DFT results

1. gaseous W(CO)2(NO), name: dicarbonyl(nitrosyl)tungsten: ωB97X-D3(BJ) max Hirshfeld ρ_spin on one CO ligand 0.17, Hirshfeld spin population on the nitrosyl ligand 0.41
2. gaseous Mo(CO)4(OH2)⁻, doublet, anion of: aquatetracarbonylmolybdenum: ωB97X-D3(BJ) max Hirshfeld ρ_spin on one CO ligand 0.28, Hirshfeld spin population on the aqua ligand 0.02